1. Ta7Mo (Im-3m), neutral Mo-on-Ta antisite (next to 8 Ta), 32-atom cell, Ta-rich: DFT-r2SCAN defect formation energy -0.24 eV
2. Sc2Se (P-3m1), neutral selenium-site vacancy, Se-rich case, periodic cell with 27 atoms: r2SCAN+SOC (remark: doubtful: it includes the strain energy of another functional's geometry) defect formation energy 4.34 eV